Calculated properties

The point defect Mg_Hf in HfSe3 (hafnium triselenide) (P21/m) (1 in every 8 substituted) was studied in r²SCAN+rVV10 (remark: doubtful), where its density of states N(E) averaged over approximately EF ± 0.4 eV equals 0.239 states/eV per atom. A 2D form of At2Br (C2) (4-layer-thick film) was studied in rVV10, where its cleaving energy equals 0.32 J/m². Within DFT (PBEsol), the neutral point defect S_i in Mg2Pb5S7 (C2/m) (42-atom supercell, referenced to the pure elements) is found to have a formation energy of 1.54 eV. TiMnRuSi (F-43m) was studied in DFT (r2SCAN), where its density of states N(E) averaged over approximately EF ± 0.4 eV equals 0.650 states/eV per atom, its spin polarization around the Fermi energy equals -92.00 % and its maximum atom-resolved spin moment equals 1.257 μ_B.